MACE-MPA-0 (machine-learned potential) predicts that rhombohedral Cd3In2O6 (R3m, rhombohedral) has a stiffness matrix element C44 of 23.72 GPa and a Poisson's ratio (Voigt–Reuss–Hill average) of 0.396.
HSE06 hybrid DFT predicts that the (11-20) surface of Sc4NiCu2Ga (R-3m) (11.4 Å film) (remark: doubtful: it includes the strain energy of another functional's geometry) has a surface energy σ of 1.36 J/m^2.
DFT (PBEsol) gives VCo2NiSi5 (P3m1) a softest optical mode frequency at q = 0 (negative if unstable) of 105.0 cm^-1.
DFT (PBEsol) predicts that the (10-10) surface of Y2RuFe3 (P63/mmc) (8.7 Å film) has a mean nearest-neighbour (NN) spacing of 2.565 Å, a distance between the top and bottom atomic planes of the slab of 7.594 Å and a separation of the closest pair of atoms of 2.296 Å.
DFT (PBEsol) gives the (101) surface plane of tetragonal MnRh4Ti5 (P4/mmm, tetragonal) (8.7-Å-thick slab) a calculated E_gap of 0.00 eV.
PET-OMAD-S (machine-learned potential) gives a neutral C-on-N antisite defect (site 1 of 3) in trigonal CN3Nb3Zr (P3m1, trigonal) (32 atoms per supercell, pure elements as reference) an energy of formation of 1.47 eV.
DFT (PBEsol) gives a (101) film of Sr6Sb3O2 (about 15 Å thick (on the ordered crystal's own axes), with S for the outermost O) a work function of 3.45 eV.
r2SCAN meta-GGA predicts that the (010) surface plane of monoclinic Cu2SSe3SiZn (Cm, monoclinic) (3.8-Å-thick slab) has an ionization energy of 5.68 eV.
DFT (PBEsol) gives a neutral Zr-on-Sb antisite defect (site 1 of 2) in tetragonal Pd4Sb4Zr3 (I-42m, tetragonal) (33-atom simulation cell) a calculated electronic gap between occupied and empty levels of 0.000 eV.
DFT (PBEsol) gives the (110) surface plane of cubic H6KRhSr (F-43m, cubic) (10.8-Å-thick slab) an ionization energy of 4.99 eV.
MS0 gives the (100) surface plane of tetragonal AlCaPt (P4/nmm, tetragonal) (10.5-Å-thick slab) (remark: doubtful: it includes the strain energy of another functional's geometry) a surface energy σ of 1.17 J/m^2.
DFT (PBEsol) predicts that rhombohedral Au6Ba2GaZn (R-3m, rhombohedral) has a bulk modulus of 74 GPa.
r2SCAN meta-GGA gives the (10-10) surface plane of hexagonal CuNb2Zn3 (P6_3/mmc, hexagonal) (13.0-Å-thick slab) a DOS within ~0.2 eV of EF of 0.619 states/eV per atom.
r2SCAN meta-GGA gives the (010) surface of RbLiO (Pnma) (8.7 Å film) an ionization energy of 2.79 eV.
r2SCAN meta-GGA gives Sc6N5 (C2/m) an average distance from N to its 6 nearest neighbors of 2.242 Å.
SOGGA predicts that the (11-20) surface plane of rhombohedral Bi2SbTe (R-3m, rhombohedral) (11.5-Å-thick slab) (remark: doubtful) has a work function of 4.22 eV.
rVV10 predicts that orthorhombic AtBr3 (Cmc2_1, orthorhombic) has a polycrystalline shear modulus in the Voigt-Reuss-Hill approximation of 7.69 GPa, a Young's modulus (Voigt–Reuss–Hill average) of 20.25 GPa and a Poisson's ratio (Voigt–Reuss–Hill average) of 0.317.
HSE06 hybrid DFT predicts that a Cd atom occupying an Au lattice site in monoclinic AuGe2Zr (C2/m, monoclinic) (site fraction 1/8) (remark: doubtful: it includes the strain energy of another functional's geometry) has a ΔE_sub of -0.03 eV.
r2SCAN meta-GGA predicts that a neutral N interstitial defect in orthorhombic Pd3PtSi4Sr2 (C222, orthorhombic) (30 atoms per supercell, pure elements as reference) has an energy of formation of -0.02 eV.
PET-OMat-S (machine-learned potential) gives cubic Ag12Au3In (Im-3m, cubic) an E_form of -0.06 eV/atom.
r2SCAN meta-GGA gives the (010) surface plane of monoclinic Au6CrPd2 (C2/m, monoclinic) (7.9-Å-thick slab) (remark: not the ground state) a net magnetic moment μ of 0.50 μB/atom.
r2SCAN meta-GGA gives a neutral Ni-on-Ir antisite defect in orthorhombic Al2InIr2NiTi3 (Amm2, orthorhombic) (27-atom simulation cell) a DOS within ~0.4 eV of EF of 0.436 states/eV per atom.
PET-OMAD-S (machine-learned potential) predicts that cubic Bi2HgSn (Fm-3m, cubic) (remark: without LO-TO splitting) has an ω_max(Γ) of 85 cm^-1.
HSE06 hybrid DFT predicts that tetragonal Mo5TaW2 (P4_2/mmc, tetragonal) has a DOS within ~0.4 eV of EF of 0.374 states/eV per atom.